{"formula": "short-circuited TaC(111)/Hf0.5Zr0.5O2(001)/TaC(111) capacitor with a polar Pca2_1 film and Ta-terminated electrodes", "case": "8 cation planes thick, ordered alloy, rock-salt TaC strained to fit the film, abrupt single-domain model, polarization counted from cubic fluorite, polarized from bottom to top, with one O moved from the film's outermost layer into the electrode at the bottom interface, one per 79 Å², neutral cell", "xc": "LDA on r2SCAN+rVV10 geometries", "remark": "the same calculation in r2SCAN+rVV10 missed its lab check", "ΔE for O transfer (film → electrode) [eV]": 6.99}
{"formula": "a shorted capacitor of polar (Pca21) ZrO2 (001) between RuAl(110) electrodes", "case": "8 cation planes thick, CsCl-type RuAl strained to fit the film, abrupt single-domain model, polarization counted from cubic fluorite, polarized from bottom to top, with one O moved from the film's outermost layer into the electrode at the bottom interface, one per 80 Å², neutral cell", "xc": "PBEsol on r2SCAN+rVV10 geometries", "remark": "the same calculation in r2SCAN+rVV10 missed its lab check", "ΔE for O transfer (film → electrode) [eV]": 2.35}